r2SCAN run on CdZn4Te5 in Cm, neutral Zn vacancy (site 4 of 4), 30-atom cell, from the pure elements finished: defect formation energy = 2.67 eV
MACE-MPA-0 (machine-learned potential) run on K3InCl6 in R-3, neutral Cu interstitial, 30-atom cell, from the pure elements finished: defect formation energy = 1.09 eV
vdW-DF-cx run on HfSn2SiO8 in I-4m2, neutral Vac_Sn center (8-fold site), 48-atom simulation cell, with respect to the elemental phases (remark: doubtful: it includes the strain energy of another functional's geometry) finished: defect formation energy = 12.52 eV
PBEsol run on Na2AgTlF6 in R3, neutral Tl_Ag center, 40-atom simulation cell, with respect to the elemental phases finished: defect formation energy = -1.58 eV